BiRu2O7 (I2_12_12_1, orthorhombic) by r²SCAN+DMFT at 600 K with no U on the anions => DMFT optical spectral weight below 0.5 eV relative to band theory 95 %, DMFT luminous transmittance of a 10 nm thick film 55 %, fraction of incident solar energy absorbed by the flat metal surface in DMFT 54 %, DMFT-calculated linear absorption coefficient for 633 nm light 39.7 per μm, reflectivity at 633 nm (DMFT) 39 %, energy gap of the paramagnetic phase in the DMFT optical-response calculation 0.0 eV
Ti2N2F (C2/m, monoclinic) by r²SCAN+DMFT at 600 K with no U on the anions => DMFT optical spectral weight below 0.5 eV relative to band theory 95 %, DMFT luminous transmittance of a 10 nm thick film 78 %, fraction of incident solar energy absorbed by the flat metal surface in DMFT 64 %, DMFT-calculated linear absorption coefficient for 633 nm light 15.8 per μm, reflectivity at 633 nm (DMFT) 13 %, energy gap of the paramagnetic phase in the DMFT optical-response calculation 0.0 eV
NbMoO4 (Pbcn) by r²SCAN+DMFT at 600 K with no U on the anions (remark: as a metal, which may be false) => DMFT optical spectral weight below 0.5 eV relative to band theory 34 %, visible light transmittance of a 10 nm metal film (DMFT) 61 %, fraction of incident solar energy absorbed by the flat metal surface in DMFT 66 %, DMFT-calculated linear absorption coefficient for 633 nm light 30.9 per μm, reflectivity at 633 nm (DMFT) 34 %, paramagnetic band gap in the DMFT optical calculation 0.0 eV